DFT results

r²SCAN predicts that AuLi2As [Cmcm, no. 63] has an energy of formation of -0.6 eV per atom.
r²SCAN predicts that U3ThS4 [Cmmm, no. 65] has a nearest neighbours (U–S) of 2.79 Å and a nearest neighbours (Th–S) of 2.84 Å.
r²SCAN predicts that YLaSi [I4/mmm, no. 139] has a mean interband ε2 from 800 to 2500 nm of 20.
r²SCAN gives sodium aluminum double tungstate [C2/c, no. 15] a bulk over shear modulus of 1.89, a longitudinal sound speed of 3.73 km/s, a transverse sound speed of 2.08 km/s, a mean sound speed of 2.31 km/s, a Debye temperature of 286 K and a minimum lattice thermal conductivity of 0.76 W/(m K).
r²SCAN predicts that TaPdAu [Imm2] has a states at the Fermi level of 0.42 per eV per atom.
r²SCAN predicts that Ga4Sc [Imma, no. 74] has an interband ε2 (0.5 eV) of 117, an interband ε2 (0.75 eV) of 86, an interband ε2 (1 eV) of 63, an interband ε2 (1.25 eV) of 66, an interband ε2 (1.5 eV) of 60 and an interband ε2 (2 eV) of 38.
r²SCAN gives Ti2ZrSb3 [Pmc2_1, no. 26] a resistivity times mean free path along worst axis of 120 ×10⁻¹⁶ Ω m² and a spin polarisation of current of -11 %.
r²SCAN predicts that Co3Fe2Ge [P-3m1, no. 164] has a magnetisation of 1.83 T and a spin polarisation at Fermi level of 39 %.
r²SCAN gives Ru3MnSi2 [P4/mmm, no. 123] a field gradient Vzz (Mn) of 1.39 ×10²¹ V/m², a field gradient's asymmetry (Mn) of 0.09, a quadrupole coupling size (Mn) of 11.1 MHz, a highest NQR line (Mn) of 3.33 MHz, a field gradient Vzz (Si) of -0.59 ×10²¹ V/m² and a field gradient's asymmetry (Si) of 0.09.
r2SCAN+rVV10 gives Pu2BaLiBr8 [P2/m, no. 10] a nearest neighbours (Li–Br) of 2.74 Å, a nearest neighbours (Pu–Br) of 2.91 Å and a nearest neighbours (Ba–Br) of 3.17 Å.
r²SCAN predicts that CuNiTi [I4mm, no. 107] has a shear modulus of 67.0 GPa, a Young's modulus of 178 GPa, a Poisson ratio of 0.33, a density of 7.46 g/cm³, a hydrostatic bulk modulus of 175 GPa and a universal anisotropy index of 2.5.
r²SCAN predicts that MnV12Ge3 [Pmmm, no. 47] has a plasma frequency of 2.35 eV, a rms Fermi velocity of 1.88 ×10⁵ m/s, a resistivity times mean free path of 18.2 ×10⁻¹⁶ Ω m², a lowest plasma frequency of 2.19 eV, a highest plasma frequency of 2.43 eV and a resistivity times mean free path along best axis of 17.3 ×10⁻¹⁶ Ω m².
r²SCAN gives HfPd5 [Cmmm] a mean Bader charge (Hf) of 1.88 e and a mean Bader charge (Pd) of -0.38 e.
r²SCAN gives GaScAg2S4 [I-4, no. 82] an elastic constant (C11) of 74.4 GPa, an elastic constant (C12) of 56.8 GPa, an elastic constant (C13) of 58.1 GPa, an elastic constant (C33) of 78.8 GPa, an elastic constant (C44) of 16.5 GPa and an elastic constant (C66) of 21.8 GPa.
r²SCAN gives MnNi5Te [P4/mmm] a magnetisation of 0.77 T and a spin polarisation at Fermi level of -21 %.
r²SCAN gives In2Ba6O [P2_1/c, no. 14] a volume of 40 Å³ per atom.